hybrid DFT (HSE06) gives Sb substituting for Fe in cubic BaFeO3 (space group Pm-3m) (1 in 7) a near-Fermi-level density of states (DOS, window half-width ≈ 0.4 eV) of 0.083 states/eV per atom, a spin polarization around the Fermi energy of 99.80 %, a total magnetization of the cell of 25 μ_B and a largest local magnetic moment (spin contribution) of 3.696 μ_B.
TM gives the (100) surface of MgSc2Pt2 (space group P4/mbm) (3.7 Å film) an E_surf of 1.74 J/m^2.
PET-MAD-S 1.6 (machine-learned potential) predicts that Sc at the Te position in TeO2 (space group C2/c) (1 in 8) (remark: doubtful: it includes the strain energy of another functional's geometry) has a substitution energy E_sub of -5.25 eV.
r2SCAN+D3(BJ)-ATM gives a neutral V-on-Rh antisite (site 3 of 3) in V3Rh5 (space group Amm2) (32-atom cell) (remark: doubtful: a missing or small moment may come from starting with too little spin, or none) a near-Fermi-level density of states (DOS, window half-width ≈ 0.4 eV) of 1.007 states/eV per atom.
r2SCAN+rVV10 gives Fe substituting for Mn in hexagonal MnCoGe (space group P63/mmc) (25% Fe) a near-Fermi-level density of states (DOS, window half-width ≈ 0.4 eV) of 0.512 states/eV per atom, a spin polarization around the Fermi energy of -21.12 %, a total magnetization of the cell of 16.48 μ_B and a largest local magnetic moment (spin contribution) of 3.651 μ_B.
DFT (LDA) predicts that Cu substituting for Co (next to 4 B, 2 Co and 9 Fe) in Fe3Co4NiB4 (space group Amm2) (1 in 12) (remark: doubtful: it includes the strain energy of another functional's geometry) has a substitution energy E_sub of 0.96 eV.
DFT (LDA) gives an atomically thin sheet of Zr2Sn3S5Se5 (space group Cm) (1 layer) a VBM depth below vacuum of 6.25 eV.
hybrid DFT (HSE06) predicts that Zr2PdAl2(100) surface (space group P4/mbm) (12.9 Å film) has an E_vac − E_F of 3.40 eV.
r2SCAN+D3(BJ) gives HfSeTe (space group Pm) a volume per atom of 28.4 A^3/atom.
BEEF-vdW gives Ta2NbMo2S10 (space group Cm) (remark: doubtful: it includes the strain energy of another functional's geometry) an E_form of -1.00 eV atom⁻¹.
DFT-PBEsol predicts that a neutral H interstitial defect in YPdAs2 (space group C2/m) (32-atom cell, from the pure elements) (remark: doubtful: it relaxed to a cell whose proportions differ from the given one's by over 8%) has a formation enthalpy of 0.46 eV.
PBEsol+D3 predicts that the (100) surface of MgGa2Al2 (space group I4/mmm) (10.3 Å film) has an E_vac − E_F of 4.33 eV.
DFT (r2SCAN) predicts that In at the Mg position in BaMgAl3 (space group I-4m2) (1 in 9) has a substitution energy E_sub of -0.58 eV.
DFT (r2SCAN) predicts that a neutral Ag vacancy in Ca2AuAg (space group Fm-3m) (32-atom cell) has a near-Fermi-level density of states (DOS, window half-width ≈ 0.4 eV) of 0.617 states/eV per atom.
DFT (LDA) gives NaLi2AgI4 (space group I-42m) (remark: doubtful: it includes the strain energy of another functional's geometry) an E_form of -1.26 eV atom⁻¹.
HSE06+D3(BJ) predicts that a neutral H interstitial defect in Li2PdBr6 (space group P-31m) (27-atom cell) (remark: doubtful) has a theoretical widest band gap in the vicinity of the Fermi level of 0.995 eV.